{"compound": "Cs3Tl2GaO6", "space_group": "C2/m, monoclinic", "method": "SevenNet-0 (machine-learned potential)", "atomic volume [Å³ per atom]": 17.7}
{"compound": "RbAlSbH(11-20) surface", "space_group": "R3m, rhombohedral", "system": "13.1 Å film", "method": "DFT-PBEsol", "ionization potential (IP) [eV]": 3.80}
{"compound": "Ag2In3Sn2(110) surface", "space_group": "C2/m, monoclinic", "system": "8.4 Å film", "method": "DFT (r2SCAN)", "WF [eV]": 4.06}
{"compound": "CaBi", "system": "(10-10)-oriented slab, about 13 Å thick, with Ba for the outermost Ca", "method": "hybrid DFT (HSE06)", "remark": "doubtful", "WF [eV]": 1.41}
{"compound": "LaCrS3(010) surface", "space_group": "Pnma, orthorhombic", "system": "5.7 Å film", "method": "HSEsol", "theoretical band gap Eg [eV]": 1.26}
{"compound": "Na2NiGaF7", "space_group": "Imma", "system": "Pb substituting for Na (site 1 of 2), 1 in 8", "method": "DFT-PBEsol", "remark": "not the ground state", "ΔE_sub [eV]": 2.95}
{"compound": "YPt2In(010) surface", "space_group": "P21/m, monoclinic", "system": "4.4 Å film", "method": "DFT-PBEsol", "WF [eV]": 3.90}
{"compound": "Nb3S4", "space_group": "P63/m, hexagonal", "system": "substitutional Pt on the Nb site, 1 in 12", "method": "DFT (r2SCAN)", "ΔE_sub [eV]": 2.97}
{"compound": "Fe2Zr3Si4", "system": "(010)-oriented slab, about 8 Å thick (on the ordered crystal's own axes), with Mn for the outermost Fe", "method": "HISS", "N(E) within ~0.2 eV of EF [states/eV per atom]": 0.319, "spin polarization ratio near the Fermi energy [%]": 2.65, "maximum site-projected spin moment [μB]": 4.054}
{"compound": "Mn3Co3Si2(11-20) surface", "space_group": "R3m, rhombohedral", "system": "5.9 Å film", "method": "DFT (r2SCAN)", "N(E) within ~0.2 eV of EF [states/eV per atom]": 0.370, "spin polarization ratio near the Fermi energy [%]": 22.86, "maximum site-projected spin moment [μB]": 3.932}
{"compound": "Y3ZrAs4", "space_group": "Cmmm, orthorhombic", "system": "substitutional Ge on the As site (next to 4 Y and 2 Zr), 1 in 16", "method": "r2SCAN-L", "N(E) within ~0.4 eV of EF [states/eV per atom]": 0.233}
{"compound": "Ti2AlN", "space_group": "P63/mmc, hexagonal", "system": "substitutional Mo on the Al site, 1 in 8", "method": "rMS-RPBEl", "N(E) within ~0.4 eV of EF [states/eV per atom]": 0.457}
{"compound": "Sr2Ga3", "space_group": "Cmcm", "system": "(001) surface, 4.3 Å film", "method": "DFT-PBEsol", "N(E) within ~0.2 eV of EF [states/eV per atom]": 0.574}
{"compound": "Sr3SSe2(010) surface", "space_group": "Immm, orthorhombic", "system": "12.3 Å film", "method": "hybrid DFT (HSE06)", "theoretical direct gap Eg,dir [eV]": 3.247}
{"compound": "Pd8SbSe2", "space_group": "C2/m", "system": "(110) surface, 7.7 Å film", "method": "HISS", "WF [eV]": 4.92}
{"compound": "1T-VSe2", "space_group": "P-3m1", "system": "Pb substituting for V, 11.1% Pb", "method": "optPBE-vdW", "N(E) within ~0.4 eV of EF [states/eV per atom]": 0.726, "total spin moment ms of the cell [μB]": 0.001, "maximum site-projected spin moment [μB]": 0.003}
{"compound": "Ti3Si5C8", "space_group": "Pm, monoclinic", "system": "neutral Ti vacancy defect (site 1 of 3), 32-atom cell", "method": "HISS", "theoretical widest gap in the density of states around EF [eV]": 0.941, "theoretical occupied-unoccupied gap [eV]": 0.941}
{"compound": "inverse trirutile Cr2WO6(100) surface", "space_group": "P42/mnm, tetragonal", "system": "4.6 Å film", "method": "hybrid DFT (HSE06)", "remark": "not the ground state", "theoretical band gap Eg [eV]": 2.36}
{"compound": "TaNb3Mo", "space_group": "P-1, triclinic", "method": "DFT (r2SCAN)", "lattice parameter a [angstrom]": 5.445, "b [angstrom]": 5.446, "cell length c [angstrom]": 6.473}
{"compound": "Ga6P5Sb", "space_group": "P3m1, trigonal", "system": "neutral Sb vacancy defect, 48-atom cell", "method": "DFT-PBEsol", "theoretical occupied-unoccupied gap [eV]": 0.000}
{"compound": "Mg2Sc2Ir4B", "space_group": "I4/mmm", "method": "r2SCAN+D3(BJ)", "N(E) within ~0.4 eV of EF [states/eV per atom]": 0.259}
{"compound": "Au5In2Sb2", "space_group": "P-3m1", "system": "(11-20) surface, 8.2 Å film", "method": "BEEF-vdW", "remark": "doubtful: it includes the strain energy of another functional's geometry", "surface formation energy [J/m^2]": 0.46}
{"compound": "Ga3AlAsSb3", "space_group": "Pmm2, orthorhombic", "system": "substitutional Mg on the Ga site (next to 4 Sb), 1 in 12", "method": "DFT (r2SCAN)", "lattice parameter a [angstrom]": 4.263, "b [angstrom]": 8.548, "cell length c [angstrom]": 6.049, "avg. dopant–NN distance (4 neighbors) [angstrom]": 2.728, "ΔV_atom/V_atom [%]": 0.881}
{"compound": "In3PAsSb", "space_group": "P-4m2, tetragonal", "system": "neutral antisite In on the As sublattice, 24-atom cell, from the pure elements", "method": "hybrid DFT (HSE06)", "remark": "doubtful: it includes the strain energy of another functional's geometry", "formation enthalpy [eV]": 2.40}